Computed values

rev-vdW-DF2 predicts that CH3C(CH)CH3 adsorbed on Ru(0001) (remark: this method missed its lab check) has an E_form using CH4 gas and H2 gas as references of 2.07 eV.
rev-vdW-DF2 gives CH2C(O)CHC* on Mo(110) (remark: this method missed its lab check) an energy of formation from CH4(g), H2O(g) and H2(g) of 2.43 eV.